First-principles data

(2×1)-O/Mo(110) with 1/2 ML of O at 3-fold sites, Mo(CO)6 adsorbed, lateral cell area: 1.12 nm² / r²SCAN+rVV10 / shortest Mo–Mo distance between the molecule and the surface: 3.29 Å